First-principles data

HSE06 gives a neutral Zr vacancy in ZrAuCu4 (F-43m) (24-atom cell, from the pure elements) (remark: doubtful: it includes the strain energy of another functional's geometry) a defect formation energy of 3.10 eV.
MACE-MPA-0 (machine-learned potential) predicts that a neutral In vacancy (next to 3 As and 3 Sb) in ordered InAs0.4Sb0.6 (C2/m) (30-atom cell, from the pure elements) has a defect formation energy of 0.25 eV.
PBEsol predicts that the neutral Cd self-interstitial in Cd3B2O6 (P-1) (44-atom cell, from the pure elements) has a defect formation energy of 2.45 eV.
r²SCAN+rVV10 gives a neutral Sc vacancy in ScFeGe (P4/nmm) (24-atom cell, from the pure elements) a defect formation energy of 3.38 eV.
r2SCAN predicts that the neutral Te self-interstitial in Cd5HgSe4Te2 (Cm) (36-atom cell, from the pure elements) has a defect formation energy of 1.79 eV.
vdW-DF gives a neutral S vacancy (site 7 of 8) in Nb3WS8 (Cm) (36-atom cell, from the pure elements) (remark: doubtful: it includes the strain energy of another functional's geometry) a defect formation energy of 2.48 eV.
r2SCAN gives a neutral Mo interstitial in V2ReMoS8 (Pmm2) (24-atom cell, from the pure elements) (remark: doubtful: it includes the strain energy of another functional's geometry) a defect formation energy of 1.82 eV.
r2SCAN gives a neutral H interstitial in Cd6S5Se (P2/m) (48-atom cell, from the pure elements) a defect formation energy of 0.84 eV.
r2SCAN gives neutral antisite Al on the As sublattice (next to 2 Al and 2 Ga) in ordered Ga0.8Al0.2P0.6As0.4 (Cm) (30-atom cell, from the pure elements) a defect formation energy of 3.65 eV.
HSE06 predicts that a neutral O vacancy (site 6 of 8) in HfSn2GeO8 (Cm) (36-atom cell, from the pure elements) has a defect formation energy of 5.21 eV.
PBEsol predicts that a neutral Y vacancy in BaYF5 (P4/mmm) (28-atom cell, from the pure elements) has a defect formation energy of 19.12 eV.
MS0 predicts that a neutral Pd vacancy in Ca2Pd3Si (R-3m) (24-atom cell, from the pure elements) (remark: doubtful: it includes the strain energy of another functional's geometry) has a defect formation energy of 2.14 eV.
r2SCAN predicts that a neutral Sb vacancy (site 2 of 2) in ordered In0.25Al0.75As0.5Sb0.5 (R3m) (32-atom cell, from the pure elements) has a defect formation energy of 3.82 eV.
LDA predicts that neutral antisite Sc on the In sublattice in ordered Sc0.125In0.125Al0.75N (P3m1) (64-atom cell, from the pure elements) (remark: doubtful: it includes the strain energy of another functional's geometry) has a defect formation energy of -4.17 eV.
PET-OMAD-S (machine-learned potential) predicts that neutral antisite Se on the Sn sublattice (site 3 of 3) in HfSn3S3Se5 (P3m1) (36-atom cell, from the pure elements) (remark: doubtful: it includes the strain energy of another functional's geometry) has a defect formation energy of 1.75 eV.
HSE06 gives neutral antisite Al on the As sublattice (next to 2 Al and 2 In) in In2AlAsSb2 (Pm) (24-atom cell, from the pure elements) (remark: doubtful: it includes the strain energy of another functional's geometry) a defect formation energy of 2.62 eV.
HSE06 gives a neutral Sb vacancy in Sc4SbTe3 (Cmmm) (32-atom cell, from the pure elements) (remark: doubtful: it includes the strain energy of another functional's geometry) a defect formation energy of 2.53 eV.
AM05 predicts that neutral antisite Al on the Ni sublattice in Co2NiAgAl4 (Cmmm) (32-atom cell, from the pure elements) (remark: doubtful: it includes the strain energy of another functional's geometry) has a defect formation energy of 1.83 eV.
r2SCAN gives neutral antisite Te on the In sublattice (site 1 of 2) in NiIn2Te4 (I-4) (35-atom cell, from the pure elements) a defect formation energy of 1.61 eV.
PBEsol gives a neutral Ag vacancy in Ag2Sn3Se8 (C2/m) (26-atom cell, from the pure elements) a defect formation energy of 0.91 eV.
PET-OMAD-S (machine-learned potential) predicts that a neutral Pt vacancy (next to 6 Al and 3 Hf) in HfPtAl (P31m) (27-atom cell, from the pure elements) has a defect formation energy of 3.03 eV.
HSE06 predicts that neutral antisite Cu on the Al sublattice (site 4 of 4) in CuAl7 (P4/mmm) (32-atom cell, Al-rich) (remark: doubtful: it includes the strain energy of another functional's geometry) has a defect formation energy of -0.28 eV.
SOGGA11 predicts that a neutral B vacancy (9-fold site) in TaRuB (Pmma) (36-atom cell, from the pure elements) (remark: doubtful: it includes the strain energy of another functional's geometry) has a defect formation energy of 1.05 eV.
PBEsol predicts that neutral antisite Ta on the Mo sublattice in TaMoCN (P-3m1) (32-atom cell, from the pure elements) has a defect formation energy of -0.75 eV.